Relaxed structures from a DFT study of interstitial Be at the threading mixed (a+c) dislocation in GaN (P63mc)

They can include metastable forms and reference structures, such as a clean host or a free molecule. Learned potentials proposed many of the starting structures, and made any amorphous part.

The defect in the dipole's cell (BeGa336N336), relaxed in r2SCAN:
673
Lattice="19.2073 -19.3712 2.4399 18.9034 19.3712 -3.2153 0 0 10.3674" pbc="T T T"
N 21.722 9.216 -1.76
N 16.957 12.036 -1.806
N 23.359 11.991 -1.772
N 20.194 11.985 -1.721
N 18.804 14.767 -1.6
N 21.97 14.759 -1.601
N 15.513 14.966 -1.633
Ga 28.043 7.449 -1.505
Ga 13.68 10.214 -1.539
Ga 15.298 7.318 -1.372
Ga 26.458 10.162 -1.363
N 20.682 17.54 -1.385
N 17.535 17.585 -1.364
Ga 24.919 7.42 -1.197
Ga 16.898 10.15 -1.245
Ga 23.312 10.156 -1.164
Ga 24.956 12.916 -1.167
Ga 15.352 13.051 -1.229
Ga 26.625 4.705 -1.132
Ga 18.549 7.365 -1.13
Ga 21.761 7.391 -1.078
Ga 20.128 10.136 -1.124
Ga 18.602 12.904 -1.074
Ga 21.8 12.906 -1.057
Ga 20.328 4.622 -0.918
Ga 23.505 4.653 -0.946
Ga 17.264 15.708 -0.911
Ga 20.422 15.676 -0.887
Ga 28.622 2.044 -0.789
Ga 22.281 1.874 -0.654
Ga 25.437 1.928 -0.72
Ga 19.145 18.458 -0.652
Ga 35.343 0.946 -0.582
Ga 32.176 1.186 -0.584
Ga 19.125 1.835 -0.638
Ga 27.27 -0.77 -0.431
N 32.613 4.809 -0.372
N 7.089 4.648 -0.276
Ga 12.851 0.551 -0.13
Ga 34.175 3.751 -0.092
N 10.364 4.59 -0.109
N 8.866 7.407 -0.069
Ga 9.893 0.852 0.037
Ga 3.588 0.923 0.078
Ga 6.75 0.92 0.054
N 10.529 10.228 0.087
N 12.127 7.34 0.223
Ga 16.769 -3.795 0.303
Ga 5.456 3.701 0.274
Ga 8.666 3.676 0.337
N 29.541 4.825 0.26
N 13.732 4.421 0.413
N 27.979 7.478 0.436
N 13.752 10.18 0.434
Ga 7.216 6.478 0.451
Ga 11.936 3.591 0.562
Ga 10.436 6.431 0.639
N 15.339 7.293 0.602
N 26.414 10.185 0.581
Ga 31.2 -6.274 0.724
N 12.202 -4.775 0.726
Ga 31.203 4.192 0.665
N 24.899 7.415 0.749
N 16.941 10.124 0.721
N 15.442 12.978 0.734
Ga 15.391 -6.589 0.827
N 26.6 4.688 0.811
N 18.573 7.335 0.833
N 20.135 10.132 0.833
N 23.294 10.164 0.786
N 24.915 12.948 0.781
N 10.648 -7.442 0.888
N 17.125 4.515 0.925
Ga 29.603 6.629 0.888
N 21.766 7.376 0.875
Ga 12.094 9.228 0.863
N 18.621 12.916 0.887
N 21.783 12.927 0.896
N 20.358 4.587 1.042
N 23.518 4.63 1.005
Ga 13.68 6.307 1.025
Ga 28.023 9.281 1.067
Ga 13.745 12.049 1.094
N 17.323 15.74 1.051
N 20.416 15.712 1.067
N 7.564 -7.39 1.247
Ga 13.841 -4.059 1.184
N 33.613 -1.725 1.154
N 25.485 1.903 1.238
N 28.728 2.005 1.174
Ga 15.294 9.181 1.208
Ga 12.278 -6.584 1.335
N 9.239 -4.667 1.275
N 30.538 -1.289 1.287
N 16.002 1.653 1.342
N 19.155 1.79 1.321
N 22.319 1.842 1.303
Ga 26.506 6.532 1.316
N 19.112 18.505 1.301
N 35.378 1.037 1.375
N 32.192 1.249 1.375
Ga 28.198 3.838 1.394
Ga 16.956 6.409 1.411
Ga 18.526 9.2 1.426
Ga 24.89 9.247 1.351
Ga 16.978 11.973 1.401
Ga 10.697 -9.242 1.503
N 6.188 -4.609 1.514
N 27.288 -0.748 1.516
Ga 23.373 6.483 1.521
Ga 21.731 9.224 1.471
Ga 20.194 11.969 1.506
Ga 23.366 11.988 1.463
Ga 30.826 -3.305 1.609
N 11.209 -1.982 1.564
N 21.045 -0.956 1.63
N 24.191 -0.908 1.576
Ga 15.59 3.528 1.576
Ga 20.192 6.455 1.553
Ga 18.829 14.738 1.641
Ga 21.969 14.743 1.633
Ga 15.701 14.782 1.559
N 28.89 -3.393 1.719
Be 33.818 -3.264 1.728
N 8.079 -1.846 1.695
N 14.754 -1.358 1.695
N 17.88 -1.048 1.706
Ga 18.801 3.661 1.736
Ga 25.126 3.749 1.672
Ga 9.174 -6.504 1.788
N 4.93 -1.829 1.785
Ga 35.226 -0.839 1.825
N 12.832 0.58 1.8
Ga 21.989 3.704 1.757
N 34.129 3.821 1.844
Ga 20.662 17.516 1.847
Ga 10.839 -3.819 1.854
N 22.943 -3.705 1.891
N 26.066 -3.663 1.889
Ga 32.168 -0.651 1.948
Ga 17.515 17.539 1.866
N 19.827 -3.745 1.991
N 3.617 0.949 2.033
N 6.776 0.947 2.008
N 9.908 0.891 1.988
Ga 23.955 0.962 2.011
Ga 27.148 1.099 1.964
N 23.076 -14.727 2.134
N 24.781 -6.468 2.116
Ga 7.788 -3.704 2.148
Ga 17.657 0.84 2.09
Ga 20.789 0.918 2.055
N 19.903 -14.73 2.21
N 24.826 -11.973 2.245
N 23.255 -9.237 2.238
N 21.596 -6.493 2.157
N 28.032 -6.405 2.245
N 16.748 -3.879 2.239
Ga 14.653 0.588 2.242
Ga 30.508 1.882 2.157
Ga 33.854 1.962 2.168
N 5.48 3.726 2.232
N 21.626 -11.989 2.269
N 20.081 -9.257 2.347
N 26.476 -9.208 2.289
Ga 4.668 -3.688 2.281
Ga 22.673 -1.834 2.338
Ga 25.821 -1.778 2.289
Ga 28.861 -1.593 2.25
N 8.697 3.71 2.299
N 16.782 -14.677 2.408
N 18.471 -11.982 2.437
N 18.458 -6.541 2.355
Ga 19.525 -1.879 2.414
Ga 12.878 -1.387 2.402
Ga 9.72 -0.994 2.391
N 7.237 6.496 2.411
Ga 16.376 -2.031 2.521
Ga 3.388 -0.918 2.523
Ga 6.547 -0.923 2.469
N 11.969 3.611 2.52
N 31.053 3.777 2.482
Ga 19.626 -18.455 2.568
N 16.935 -9.26 2.614
Ga 24.56 -4.592 2.602
N 10.471 6.445 2.606
Ga 21.486 -15.686 2.744
N 31.429 -6.3 2.718
Ga 21.434 -4.628 2.654
Ga 27.759 -4.515 2.666
Ga 11.57 1.715 2.716
Ga 8.399 1.83 2.734
Ga 5.233 1.858 2.729
N 15.349 -11.932 2.755
Ga 23.213 -7.382 2.807
Ga 26.423 -7.335 2.84
N 15.335 -6.562 2.765
Ga 18.36 -4.686 2.839
Ga 2.069 1.851 2.763
N 29.55 6.535 2.826
N 12.131 9.214 2.838
Ga 18.344 -15.689 2.864
Ga 20.063 -12.928 2.949
Ga 23.224 -12.91 2.854
Ga 21.688 -10.162 2.926
Ga 24.867 -10.129 2.892
Ga 20.071 -7.419 2.93
Ga 7.11 4.624 2.946
Ga 32.695 4.658 2.893
Ga 28.09 -10.095 3.018
N 13.79 -9.243 3.012
N 13.724 -3.776 3.001
N 13.742 6.312 3.004
N 27.978 9.239 3.007
Ga 18.546 -10.174 3.114
Ga 29.729 -7.23 3.113
Ga 10.369 4.548 3.103
Ga 8.855 7.393 3.146
N 13.766 12.068 3.077
Ga 16.941 -12.901 3.187
N 12.214 -11.896 3.207
Ga 16.961 -7.444 3.226
N 15.325 9.181 3.182
N 12.217 -6.527 3.275
Ga 15.309 -4.723 3.321
N 28.108 3.728 3.341
N 26.456 6.479 3.26
N 24.865 9.227 3.297
Ga 10.498 10.21 3.291
Ga 15.419 -10.141 3.448
N 10.642 -9.208 3.445
Ga 31.853 -4.367 3.439
N 33.579 -3.445 3.36
N 16.985 6.389 3.377
Ga 12.086 7.319 3.432
N 18.543 9.197 3.388
N 21.727 9.213 3.424
N 16.995 11.993 3.372
N 23.362 11.99 3.412
N 15.539 3.531 3.518
Ga 29.677 4.762 3.536
N 20.186 6.43 3.51
N 23.344 6.448 3.471
N 20.203 11.981 3.463
N 15.588 14.826 3.511
Ga 13.854 -12.779 3.604
N 25.071 3.684 3.619
Ga 13.765 4.435 3.647
N 18.797 14.764 3.602
N 21.968 14.759 3.587
Ga 13.84 -7.446 3.669
N 9.116 -6.462 3.731
N 18.765 3.628 3.695
N 21.945 3.66 3.711
Ga 28.042 7.45 3.683
Ga 13.696 10.178 3.651
N 10.745 -3.734 3.788
N 35.21 -0.78 3.778
Ga 15.304 7.305 3.814
Ga 26.459 10.162 3.822
N 20.673 17.536 3.802
N 17.502 17.565 3.827
Ga 12.271 -10.104 3.873
N 32.15 -0.611 3.876
N 27.084 0.987 3.919
Ga 16.914 10.122 3.944
Ga 12.355 -4.727 3.972
N 17.612 0.796 4.04
N 20.74 0.867 4.009
N 23.897 0.903 3.967
N 30.328 1.343 3.98
Ga 24.92 7.42 3.988
Ga 23.315 10.155 4.021
Ga 15.388 12.942 3.952
Ga 24.958 12.915 4.018
Ga 10.716 -7.417 4.133
N 7.725 -3.654 4.093
N 33.858 2.065 4.119
Ga 17.082 4.566 4.139
Ga 26.623 4.706 4.057
Ga 18.555 7.355 4.056
Ga 21.764 7.388 4.106
Ga 20.133 10.132 4.062
Ga 18.612 12.895 4.112
Ga 21.803 12.905 4.128
N 4.627 -3.646 4.231
N 25.81 -1.837 4.247
N 28.969 -1.744 4.196
N 14.617 0.557 4.175
Ga 23.508 4.649 4.24
N 22.638 -1.887 4.293
Ga 33.598 -1.734 4.314
N 12.826 -1.316 4.337
Ga 20.333 4.617 4.267
Ga 17.223 15.689 4.291
Ga 20.413 15.672 4.301
N 19.482 -1.936 4.369
N 6.492 -0.875 4.424
N 9.662 -0.941 4.351
Ga 28.599 2.053 4.4
N 19.655 -18.414 4.523
Ga 7.591 -7.386 4.489
Ga 9.272 -4.69 4.52
N 16.377 -2.113 4.471
N 3.343 -0.873 4.476
Ga 19.131 1.831 4.546
Ga 22.29 1.869 4.529
Ga 25.447 1.914 4.469
Ga 19.125 18.449 4.529
N 21.404 -4.669 4.604
N 24.594 -4.626 4.558
N 27.907 -4.55 4.645
Ga 30.353 -0.573 4.642
Ga 35.387 0.975 4.62
Ga 32.258 1.191 4.646
Ga 15.982 1.727 4.565
N 21.502 -15.658 4.697
N 11.509 1.799 4.674
N 2.025 1.893 4.716
N 5.191 1.898 4.683
N 8.361 1.877 4.69
N 18.346 -15.646 4.813
N 23.231 -12.892 4.808
N 24.871 -10.124 4.849
N 23.195 -7.394 4.762
N 26.428 -7.348 4.803
N 18.288 -4.747 4.782
Ga 6.188 -4.622 4.752
Ga 11.158 -2.067 4.799
Ga 24.195 -0.888 4.808
Ga 27.34 -0.813 4.774
N 32.557 4.747 4.821
N 20.051 -12.908 4.898
N 21.67 -10.158 4.877
N 20.024 -7.44 4.877
Ga 8.05 -1.878 4.923
Ga 14.73 -1.276 4.934
Ga 17.867 -0.988 4.929
Ga 21.035 -0.922 4.858
N 7.09 4.647 4.907
N 28.113 -10.1 4.984
Ga 4.906 -1.849 5.015
N 16.899 -12.885 5.13
N 18.505 -10.177 5.059
N 29.743 -7.27 5.083
Ga 22.971 -3.677 5.121
Ga 26.175 -3.63 5.096
Ga 12.854 0.55 5.054
Ga 34.174 3.76 5.1
N 10.366 4.589 5.075
N 8.863 7.399 5.112
N 16.888 -7.483 5.168
Ga 19.833 -3.709 5.225
Ga 6.754 0.92 5.238
Ga 9.896 0.852 5.221
Ga 18.118 -17.506 5.286
Ga 24.781 -6.436 5.342
N 15.19 -4.818 5.258
N 31.459 -4.378 5.347
Ga 29.532 -3.616 5.31
Ga 3.597 0.925 5.262
N 10.521 10.206 5.262
Ga 19.959 -14.759 5.445
Ga 23.114 -14.75 5.363
N 15.351 -10.179 5.39
Ga 21.603 -6.467 5.388
N 12.126 7.338 5.407
N 13.756 -12.876 5.545
Ga 21.658 -11.995 5.502
Ga 24.838 -11.976 5.471
Ga 23.265 -9.219 5.468
Ga 26.467 -9.192 5.511
Ga 28.02 -6.399 5.45
Ga 16.777 -3.797 5.487
Ga 5.458 3.701 5.458
Ga 8.667 3.676 5.52
N 29.565 4.78 5.467
Ga 16.854 -14.731 5.646
Ga 20.108 -9.247 5.583
N 13.763 -7.488 5.609
Ga 18.482 -6.515 5.596
N 13.735 4.421 5.598
Ga 7.214 6.475 5.634
N 27.987 7.463 5.62
N 13.732 10.196 5.625
Ga 18.52 -12.001 5.675
Ga 11.937 3.59 5.746
N 12.206 -10.147 5.812
Ga 10.435 6.428 5.823
N 15.336 7.3 5.788
N 26.416 10.18 5.766
Ga 16.978 -9.277 5.857
Ga 31.324 -6.288 5.905
N 12.204 -4.775 5.91
Ga 31.189 4.039 5.932
N 24.901 7.413 5.933
N 16.931 10.136 5.909
N 15.397 12.986 5.923
Ga 15.399 -11.988 6.003
Ga 15.393 -6.59 6.011
N 26.605 4.678 5.999
N 18.572 7.34 6.018
N 20.13 10.137 6.018
N 23.292 10.165 5.971
N 24.911 12.947 5.966
N 10.65 -7.443 6.072
N 17.125 4.518 6.11
Ga 29.61 6.596 6.074
N 21.766 7.377 6.06
Ga 12.086 9.224 6.052
N 18.597 12.918 6.07
N 21.772 12.929 6.081
N 20.359 4.588 6.227
N 23.521 4.625 6.19
Ga 13.68 6.308 6.21
N 17.164 15.725 6.246
Ga 13.845 -9.275 6.257
N 33.545 -1.683 6.27
N 28.656 1.981 6.343
Ga 28.025 9.269 6.25
Ga 13.705 12.075 6.289
N 20.361 15.709 6.254
N 7.565 -7.391 6.431
Ga 13.844 -4.059 6.367
N 25.48 1.879 6.425
Ga 15.284 9.193 6.394
Ga 12.278 -11.937 6.452
Ga 12.28 -6.585 6.52
N 9.24 -4.668 6.46
Ga 33.202 -3.568 6.524
N 16.002 1.654 6.526
N 19.155 1.79 6.505
N 22.317 1.839 6.486
Ga 26.508 6.524 6.5
Ga 24.889 9.245 6.535
N 19.077 18.494 6.48
N 30.324 -0.592 6.577
N 35.373 1.016 6.58
N 32.245 1.291 6.57
Ga 28.196 3.811 6.598
Ga 16.954 6.413 6.595
Ga 18.518 9.209 6.612
Ga 16.948 11.996 6.596
Ga 23.359 11.99 6.647
Ga 10.699 -9.243 6.689
N 6.188 -4.609 6.699
N 11.209 -1.983 6.748
N 27.324 -0.839 6.712
Ga 20.191 6.457 6.737
Ga 23.374 6.481 6.705
Ga 21.727 9.226 6.654
Ga 20.179 11.977 6.69
Ga 15.462 14.823 6.746
N 21.051 -0.958 6.813
N 24.204 -0.919 6.762
Ga 15.587 3.53 6.758
Ga 18.743 14.744 6.811
Ga 21.937 14.747 6.815
N 8.078 -1.847 6.879
N 14.756 -1.358 6.879
N 17.883 -1.048 6.889
Ga 18.8 3.663 6.92
Ga 21.989 3.703 6.941
Ga 25.129 3.735 6.854
Ga 9.175 -6.504 6.972
Ga 10.841 -3.819 7.038
N 26.148 -3.671 7.044
N 4.927 -1.83 6.97
Ga 35.181 -0.875 7.021
N 12.832 0.58 6.983
N 34.143 3.841 7.032
Ga 17.47 17.532 7.048
Ga 20.638 17.516 7.028
N 22.976 -3.708 7.073
Ga 32.144 -0.655 7.111
Ga 27.13 1.034 7.14
N 18.079 -17.45 7.24
N 19.839 -3.746 7.174
N 29.398 -3.581 7.243
N 3.616 0.946 7.217
N 6.775 0.945 7.192
N 9.908 0.891 7.172
Ga 20.787 0.917 7.238
Ga 23.948 0.953 7.195
Ga 30.346 1.361 7.208
N 23.078 -14.725 7.317
N 21.6 -6.493 7.34
N 24.79 -6.469 7.3
Ga 7.788 -3.705 7.333
Ga 17.656 0.841 7.273
N 19.907 -14.723 7.393
N 24.825 -11.975 7.427
N 23.255 -9.234 7.421
N 28.032 -6.449 7.407
N 16.753 -3.879 7.422
Ga 28.979 -1.685 7.395
Ga 14.653 0.589 7.426
Ga 33.853 1.986 7.369
N 5.479 3.723 7.415
N 21.626 -11.986 7.452
N 20.08 -9.256 7.53
N 26.472 -9.213 7.471
N 18.458 -6.543 7.538
Ga 4.665 -3.689 7.468
Ga 22.678 -1.838 7.519
Ga 25.833 -1.796 7.479
N 8.697 3.708 7.483
N 16.779 -14.673 7.59
N 18.467 -11.981 7.62
Ga 19.528 -1.88 7.597
Ga 12.878 -1.386 7.585
Ga 9.719 -0.994 7.576
N 7.233 6.489 7.594
Ga 16.378 -2.032 7.704
Ga 3.381 -0.92 7.707
Ga 6.545 -0.924 7.653
N 11.969 3.611 7.703
Ga 19.645 -18.447 7.753
N 16.928 -9.267 7.798
Ga 21.45 -4.627 7.834
Ga 24.599 -4.593 7.774
Ga 27.791 -4.548 7.778
N 31.078 3.755 7.753
N 10.471 6.444 7.79
Ga 21.489 -15.683 7.928
N 15.329 -11.953 7.942
N 15.333 -6.564 7.949
N 31.341 -6.308 7.878
Ga 11.57 1.715 7.9
Ga 2.065 1.846 7.948
Ga 8.399 1.828 7.918
Ga 5.231 1.855 7.913
Ga 18.35 -15.677 8.05
Ga 23.223 -12.909 8.037
Ga 23.215 -7.379 7.991
Ga 26.418 -7.342 8.032
Ga 18.366 -4.687 8.021
N 29.548 6.54 8.009
N 12.12 9.222 8.026
Ga 20.063 -12.923 8.132
Ga 21.687 -10.159 8.109
Ga 24.864 -10.132 8.075
Ga 20.072 -7.417 8.114
Ga 7.108 4.619 8.13
Ga 32.686 4.685 8.063
Ga 28.081 -10.109 8.2
N 13.785 -9.248 8.196
N 13.724 -3.777 8.184
N 13.74 6.318 8.188
N 27.976 9.24 8.19
Ga 18.545 -10.173 8.298
Ga 29.668 -7.274 8.286
Ga 10.369 4.548 8.287
Ga 8.85 7.384 8.331
N 13.703 12.137 8.255
Ga 16.937 -12.899 8.372
N 12.205 -11.907 8.389
Ga 16.959 -7.448 8.409
N 26.456 6.479 8.444
N 15.31 9.203 8.364
N 12.216 -6.529 8.459
Ga 15.31 -4.725 8.504
Ga 31.318 -4.459 8.545
N 33.095 -3.585 8.496
N 28.108 3.718 8.537
N 24.863 9.227 8.481
Ga 10.471 10.198 8.479
Ga 15.409 -10.155 8.632
N 10.642 -9.213 8.629
N 16.979 6.398 8.56
Ga 12.085 7.324 8.616
N 18.529 9.213 8.572
N 15.537 3.535 8.7
Ga 29.69 4.746 8.685
N 20.181 6.436 8.693
N 23.341 6.451 8.654
Ga 13.827 -12.823 8.784
N 25.066 3.69 8.799
Ga 13.764 4.439 8.83
Ga 13.839 -7.45 8.853
N 9.114 -6.464 8.915
N 18.761 3.632 8.878
N 21.941 3.664 8.894
N 10.742 -3.735 8.972
N 35.122 -0.848 8.97
N 32.131 -0.655 9.043
Ga 12.269 -10.115 9.058
N 27.067 1.005 9.1
Ga 12.354 -4.727 9.156
N 17.607 0.799 9.223
N 20.732 0.87 9.191
N 23.886 0.909 9.151
N 30.283 1.227 9.157
Ga 10.715 -7.42 9.317
N 7.718 -3.655 9.278
N 28.843 -1.716 9.325
N 33.818 2.053 9.321
Ga 17.078 4.571 9.321
N 4.607 -3.648 9.417
N 25.757 -1.841 9.437
N 14.614 0.559 9.359
N 22.61 -1.887 9.473
N 12.823 -1.316 9.52
N 9.659 -0.942 9.534
N 19.469 -1.935 9.551
Ga 33.493 -1.82 9.571
N 6.485 -0.876 9.608
N 19.652 -18.422 9.708
Ga 7.589 -7.388 9.672
Ga 9.268 -4.69 9.704
N 27.579 -4.655 9.705
N 24.495 -4.643 9.727
N 16.371 -2.112 9.654
N 3.327 -0.877 9.66
Ga 15.978 1.73 9.748
N 21.368 -4.676 9.782
Ga 30.353 -0.706 9.829
N 21.501 -15.663 9.881
N 23.175 -7.406 9.945
Ga 6.176 -4.622 9.935
N 11.506 1.799 9.857
N 2.012 1.887 9.901
N 5.185 1.896 9.867
N 8.358 1.877 9.873
N 18.348 -15.651 9.999
N 23.228 -12.898 9.991
N 24.859 -10.138 10.032
N 26.389 -7.379 9.994
N 18.274 -4.749 9.964
Ga 11.156 -2.067 9.982
Ga 21.017 -0.918 10.042
Ga 24.159 -0.881 9.99
N 20.051 -12.912 10.081
N 21.665 -10.164 10.06
N 20.016 -7.443 10.061
Ga 8.045 -1.878 10.106
Ga 14.725 -1.275 10.117
Ga 17.858 -0.986 10.112
N 18.505 -10.176 10.242
N 28.096 -10.119 10.166
Ga 28.978 -3.5 10.188
Ga 4.895 -1.85 10.198
N 16.906 -12.879 10.314
N 29.664 -7.312 10.26
N 30.756 -4.448 10.341
Ga 22.917 -3.678 10.305
Ga 26.028 -3.647 10.3
N 16.886 -7.48 10.351
N 15.185 -4.818 10.441
Ga 19.812 -3.708 10.409
Ga 18.112 -17.515 10.471
Ga 23.113 -14.754 10.547
Ga 24.754 -6.445 10.524
Ga 19.959 -14.763 10.628
N 15.354 -10.169 10.571
Ga 21.592 -6.469 10.572
Ga 27.961 -6.398 10.641
N 13.767 -12.849 10.721
Ga 21.656 -11.999 10.686
Ga 24.834 -11.984 10.655
Ga 23.258 -9.227 10.651
Ga 26.453 -9.209 10.695
Ga 16.862 -14.723 10.832
Ga 20.107 -9.248 10.767
N 13.761 -7.487 10.793
Ga 18.477 -6.513 10.779
Ga 18.524 -11.998 10.859
N 12.205 -10.144 10.997
Ga 16.98 -9.273 11.039
Ga 15.405 -11.978 11.179
Ga 13.845 -9.274 11.439
Ga 12.278 -11.937 11.631
N 18.051 -17.47 12.423
